{"compound": "Nb", "system": "(111)-oriented slab, thickness of about 8 Å, with substitution of the outermost Nb by Ag", "method": "DFT (r2SCAN)", "DOS near E_F (about ±0.2 eV) [states/eV per atom]": 0.940}
{"compound": "InGa2AlAs4", "space_group": "P3m1", "method": "DFT-PBEsol", "cell length a [Å]": 4.078, "unit-cell edge length c [Å]": 13.46}
{"compound": "trigonal WMoN₂(112̄0) slab", "space_group": "P3m1", "system": "thickness t = 7.3 Å", "method": "DFT-PBEsol", "vacuum work function [eV]": 4.25}
{"compound": "orthorhombic CoAl₆(010) slab", "space_group": "Immm", "system": "thickness t = 5.6 Å", "method": "DFT (r2SCAN)", "DOS near E_F (about ±0.2 eV) [states/eV per atom]": 0.492}